Calculated properties

Task: estimate the revPBE result for a 2D sheet of ordered TaTe0.5S1.5 (remark: doubtful: it includes the strain energy of another functional's geometry).
Answer: alloy formation energy referenced to the corresponding TaS2 and TaTe2 sheets -2.6 meV/atom